Cd2SeSO8 (Amm2), -0.8% biaxial strain parallel to (001) by CHGNet 0.3.0+D3(BJ) (machine-learned potential) -> cell volume per atom 14 A^3/atom
Sr6Ru2MnO12 (C2/m) by PBE+U -> cell volume per atom 14 A^3/atom